Calculated properties

When CsFe(SO4)2 in No. 147 is calculated with r2SCANh, the calculated energy gap is 3.29 eV.

When Ca3Lu2Ge3O12 in No. 230 is calculated with r2SCANh, the calculated energy gap is 4.86 eV.

We ran DFT-PBE on K2BeH4 in No. 164 and found that its calculated energy gap is 4.15 eV.

When Fr2ZrAs2 in No. 72 is calculated with DFT-HSE06, the calculated energy gap is 1.12 eV.

We ran DFT-PBE on perovskite EuPdH3 and found that its calculated energy gap is 0.00 eV.

We ran DFT-HSE06 on beryllium fluoride in No. 227 and found that its calculated energy gap is 9.92 eV.

When lithium triborate in No. 38 is calculated with r2SCANh, the calculated energy gap is 3.98 eV. Measurements on LiB3O5 (Pna21) find a band gap of 7.78 eV (298 K, direct).

We ran HSE06+D3 on Cr2TaO6 in No. 4 and found that its calculated energy gap is 1.50 eV.

We ran DFT-HSE06 on marcasite-type ruthenium diphosphide in No. 58 and found that its calculated energy gap is 1.05 eV. In experiments on it, the optical gap is 0.8 eV (300 K, direct).

We ran DFT-PBE on Ba3Ti3O10 in No. 123 and found that its calculated energy gap is 1.27 eV.

When LiScGe2O6 in R3 is calculated with DFT-HSE06, the calculated energy gap is 6.52 eV.

When SnP2Se2S4 in No. 1 is calculated with DFT-HSE06, the calculated energy gap is 1.60 eV.